* dissociation of adsorbed CH3CH2I into adsorbed CH2CH2I and H on the Ru(0001) surface precovered with 1.9 MeCp ligands per nm², surface cell area 1.59 nm²: harmonic transition-state theory on rev-vdW-DF2 (remark: this method missed its lab check on clean surfaces' barriers; any barrier to entering the layer is left out; the saddle is mainly another motion than the bond's breaking; further bonds break past the saddle) log10 of the reaction probability per collision from the gas (300 °C, if the layer doesn't block it) 0.0
* the reaction CH3OH* → CH3* + OH* on Mo(110) precovered with 7.1 CO per nm², 1.12 nm² cell: harmonic transition-state theory on rev-vdW-DF2 (remark: this method missed its lab check on clean surfaces' barriers; a lower path, on which other bonds change too, may exist; any barrier to entering the layer is left out) log10 of the reaction probability per collision from the gas (300 °C, if the layer doesn't block it) -3.5
* WCl6* → WCl5* + Cl* on tetragonal WSi2(112), Si-terminated, 3.2 N(CH3)2 nm⁻² precoverage, surface cell area 1.24 nm²: harmonic transition-state theory on optB88-vdW//rev-vdW-DF2 (remark: the same calculation in rev-vdW-DF2 missed its lab check on clean surfaces' barriers; any barrier to entering the layer is left out; may be too fast, as any rise to the separated fragments isn't counted) log10 of the reaction probability per collision from the gas (300 °C, if the layer doesn't block it) 0.0
* (CH3)2NNH2* → N(CH3)2* + NH2* over Ir(111) precovered with acetylacetonate at 3.1 nm⁻², 1.61 nm² cell, acac: acetylacetonate: harmonic transition-state theory on optB88-vdW//rev-vdW-DF2 (remark: the same calculation in rev-vdW-DF2 missed its lab check on clean surfaces' barriers; the layer has a lower arrangement that the search missed; the layer rearranges into a higher form than its reference, and a lower one may exist; the search may have missed a lower arrangement of the layer; any barrier to entering the layer is left out; may be too fast, as any rise to the separated fragments isn't counted) log10 of the reaction probability per collision from the gas (300 °C, if the layer doesn't block it) -4.8